{"formula": "CsMnCl3", "sg": "Pm-3m", "xc": "r2SCAN+rVV10", "highest spin moment of any atom [μB]": 4.534}